Relaxed structures from a DFT study of the etch step (*Ge)GeI3 → *GeI + GeI2(g) (GeI2 leaving; once the site has reacted with 2 HI) on Ge(111), with one H on each top Ge atom

They can include metastable forms and reference structures, such as a clean host or a free molecule. Learned potentials proposed many of the starting structures, and made any amorphous part.

A slab (Ge53H19I), relaxed in r2SCAN+rVV10 with the first 27 atoms held:
73
Lattice="11.9997 0 0 -5.9999 10.3921 0 0 0 27.5" pbc="T T F"
H 0 0 6
H 4 0 6
H 8 0 6
H -2 3.464 6
H 2 3.464 6
H 6 3.464 6
H -4 6.928 6
H 0 6.928 6
H 4 6.928 6
Ge 0 0 7.541
Ge 4 0 7.541
Ge 8 0 7.541
Ge -2 3.464 7.541
Ge 2 3.464 7.541
Ge 6 3.464 7.541
Ge -4 6.928 7.541
Ge 0 6.928 7.541
Ge 4 6.928 7.541
Ge 0 2.309 8.358
Ge 4 2.309 8.358
Ge 8 2.309 8.358
Ge -2 5.773 8.358
Ge 2 5.773 8.358
Ge 6 5.773 8.358
Ge -4 9.237 8.358
Ge 0 9.237 8.358
Ge 4 9.237 8.358
Ge 0 2.295 10.792
Ge 8.002 2.294 10.792
Ge 4.002 2.37 10.845
Ge -1.999 5.752 10.794
Ge 1.995 5.779 10.81
Ge 6.009 5.781 10.809
Ge -3.963 9.246 10.765
Ge -0.03 9.241 10.766
Ge 4.003 9.226 10.787
Ge 6.048 8.105 11.549
Ge 2.012 1.15 11.593
Ge 5.993 1.147 11.591
Ge 10.003 1.135 11.61
Ge 0.004 4.598 11.616
Ge 8.001 4.598 11.614
Ge -1.996 8.057 11.61
Ge 1.964 8.102 11.553
Ge 4.003 4.711 11.774
Ge 1.979 1.032 14.016
Ge 6.022 1.037 14.014
Ge 10.002 1.093 14.049
Ge -1.996 8.006 14.048
Ge 1.903 8.06 13.959
Ge 6.104 8.051 13.954
Ge 0.002 4.558 14.055
Ge 8.006 4.556 14.054
Ge 4.003 4.37 14.329
H 3.156 7.295 14.347
H 4.854 7.267 14.319
Ge 10.005 3.4 14.837
Ge -0.004 6.867 14.832
Ge 8.014 6.864 14.831
Ge -1.997 10.317 14.816
Ge 2.014 10.308 14.822
Ge 5.985 10.298 14.823
Ge 1.907 3.281 14.887
Ge 6.099 3.285 14.885
H 1.811 3.204 16.418
H 6.202 3.204 16.417
H 10.007 3.407 16.378
H 0.017 6.906 16.369
H 7.996 6.904 16.368
H -1.994 10.346 16.356
H 1.987 10.305 16.361
H 6.019 10.297 16.362
I 4.002 5.853 16.542

A slab (Ge53H19I), relaxed in r2SCAN+rVV10 with the first 27 atoms held:
73
Lattice="11.9997 0 0 -5.9999 10.3921 0 0 0 27.5" pbc="T T F"
H 0 0 6
H 4 0 6
H 8 0 6
H -2 3.464 6
H 2 3.464 6
H 6 3.464 6
H -4 6.928 6
H 0 6.928 6
H 4 6.928 6
Ge 0 0 7.541
Ge 4 0 7.541
Ge 8 0 7.541
Ge -2 3.464 7.541
Ge 2 3.464 7.541
Ge 6 3.464 7.541
Ge -4 6.928 7.541
Ge 0 6.928 7.541
Ge 4 6.928 7.541
Ge 0 2.309 8.358
Ge 4 2.309 8.358
Ge 8 2.309 8.358
Ge -2 5.773 8.358
Ge 2 5.773 8.358
Ge 6 5.773 8.358
Ge -4 9.237 8.358
Ge 0 9.237 8.358
Ge 4 9.237 8.358
Ge 0.001 2.297 10.792
Ge 8.002 2.294 10.792
Ge 4.005 2.372 10.844
Ge -2 5.753 10.794
Ge 1.998 5.777 10.81
Ge 6.009 5.784 10.808
Ge -0.028 9.239 10.767
Ge 4.003 9.227 10.787
Ge -3.962 9.25 10.764
Ge 6.049 8.109 11.546
Ge 5.994 1.144 11.59
Ge 10.003 1.137 11.608
Ge 2.015 1.155 11.593
Ge 0.004 4.6 11.615
Ge 7.999 4.598 11.614
Ge -1.999 8.058 11.609
Ge 1.965 8.099 11.556
Ge 4.008 4.712 11.777
Ge 6.027 1.027 14.012
Ge 1.986 1.052 14.018
Ge 10.003 1.096 14.047
Ge -2.02 8.008 14.047
Ge 1.891 8.051 13.964
Ge 6.09 8.068 13.952
Ge -0.003 4.564 14.055
Ge 7.998 4.553 14.054
Ge 4.012 4.377 14.333
H 4.812 7.325 14.306
H 3.121 7.253 14.365
Ge 10.001 3.403 14.836
Ge -0.028 6.872 14.831
Ge 7.989 6.862 14.829
Ge -1.999 10.318 14.815
Ge 2.021 10.3 14.822
Ge 5.994 10.316 14.819
Ge 1.911 3.302 14.89
Ge 6.097 3.272 14.885
H 1.813 3.221 16.422
H 6.203 3.188 16.415
H 10.006 3.409 16.377
H -0.001 6.907 16.369
H 7.98 6.905 16.366
H -1.993 10.348 16.356
H 1.991 10.303 16.36
H 6.023 10.309 16.358
I 4.058 5.862 16.546
